Computed values

Formula	Symmetry	System	Functional	Remark	Result
NiAl	Pm-3m	free-standing 1.42 nm thick (110) film, 7 atomic layers	DFT (r2SCAN)	this method missed its lab check on elements' work functions	work function 4.84 eV
bare Ru(0001)	-	surface Ru atom (bonded to 9 Ru, and to C and Al of the adsorbate; 0.1 Å above the adsorbate-free surface's top heavy atom; one of 2 alike) beside intact adsorbed AlEt3, coverage 0.99 per nm²	r2SCAN on r2SCAN+rVV10 geometries	partly dissociated, with a bond stretched by over 18%	ground-state q_Bader(Ru) -0.16 e; Bader atomic charge q(Ru) in the core-hole final state, hole charge counted -0.41 e
one W atom on free-standing monolayer h-BN with a single B vacancy whose 3 rim atoms are replaced by O	-	-	rev-vdW-DF2 on r2SCAN+rVV10 geometries	not checked against measurements; the top is a crossing of two electronic states; a trap on the path costs more to leave; assumes that the spin changes freely	penetration barrier through the sheet from the landing site 1.74 eV
amorphous phase of In-Ga-Zn-O with 1:3:2 cation stoichiometry	-	O atom (bonded to 2 Ga and 1 Zn; 2.68 Å from the defect) at an O vacancy holding one H (charge +1; as H on metal; the missing O was bonded to 1 In and 2 Ga; nearest metals Ga at 1.9 Å, Ga at 1.9 Å, In at 2.7 Å, Zn at 3.4 Å and In at 3.5 Å)	DFT (r2SCAN)	such values missed their lab check; a learned potential made the glass	nuclear quadrupole coupling constant C_Q of ¹⁷O 4.41 MHz; ηQ 0.78
normal-density amorphous SiO2 generated by bond switching	-	reaction Si-O + NH3 → Si-NH2 + H-O of one molecule with one Si-O bond, at one 1.62 Å bond picked as typical, with the attacked Si bonded to 4 O, and the leaving O to 2 Si at an angle of 157° to the bond	r2SCAN+rVV10	the glass is a bond-switching model	zero-point energy correction to the pre-reaction complex energy (relative to the free gas and the empty glass) 0.11 eV; ΔE_ZPE at the TS (vs. free gas + empty glass) 0.06 eV; ΔE_ZPE for the reaction (starting from the free gas and the empty glass) 0.09 eV
amorphous HfO2 with 6.7 OH per nm²	-	reaction [C4H9S]* + HfI4 → I* + [C4H9S]HfI3 at a full inhibitor layer of butanethiol (bound by BuSH + OH* → C4H9S* + H2O; 3.3 per nm²), 1.19 nm² cell	r2SCAN+rVV10	not checked against measurements; from a constrained structure, not a true saddle; one patch of a glass that a learned potential made	ΔETS (vs. separated reactants) -0.55 eV; ETS − EIS, with the adsorbed state as initial state (IS) 0.68 eV
isolated system of one neutral selenium atom and one neutral cesium atom	-	lowest electronic state found, classical scattering by the repulsive part of the potential, by centre-of-mass energy	scalar-relativistic Hartree-Fock	not checked against measurements	transport cross section at 100 eV 5.56 Å²; transport cross section at 300 eV 3.36 Å²; transport cross section at 1000 eV 1.81 Å²; transport cross section at 3000 eV 0.941 Å²
glassy InGaZnO4	-	Zn atom (bonded to 3 O at 1.89 to 1.93 Å), defect-free, quenched sample 1	DFT (r2SCAN)	such values missed their lab check; a learned potential made the glass	⁶⁷Zn NMR quadrupolar coupling parameter C_Q 50.4 MHz; ηQ 0.14
single K atom on suspended single-layer 1H-TaS2 with one V_S in the top face	-	where it lands from above	rev-vdW-DF2	-	net atomic charge of K from Bader analysis 0.88 e; Hirshfeld atomic spin moment, K 0.00 μB; M_tot 0 μB; nearest-neighbor K–Ta distance 3.93 Å
saddle point for WCl5 + Si(OH)(CH3)(OSiH3)2 → W(OSi(CH3)(OSiH3)2)Cl4 + HCl on the gas-phase potential energy surface	-	doublet path; second reactant: a molecular model of a silanol beside a methyl; surface modeled: a low-k organosilicate	ωB97X-D3(BJ)	-	bond-forming H···Cl distance 1.49 Å; Mayer bond order of the forming H-Cl bond 0.60
the gas-phase reaction InH2Me → InH2 + Me	-	-	a collision-limit estimate on CCSD(T)//PBE0-D3(BJ)	not checked against measurements	log10 of the upper-bound first-order rate constant (s⁻¹) in the high-pressure limit at 200 °C -12.3; log10 of the upper-bound first-order rate constant (s⁻¹) in the high-pressure limit at 300 °C -7.1; log10 of the upper-bound first-order rate constant (s⁻¹) in the high-pressure limit at 400 °C -3.5
Si(111), with one H on each top Si atom	-	etch step (*Si)2SiCl2 + HCl(g) → (*Si)SiCl3 + *SiH (HCl breaking the Si-Si back bond; once the site has reacted with 1 HCl), 1.15 nm² cell	ωB97M-V//r2SCAN+rVV10	not checked against measurements	adsorption energy of the unreacted molecule (negative = exothermic) -0.20 eV; E(product) − E(separated reactants) -0.55 eV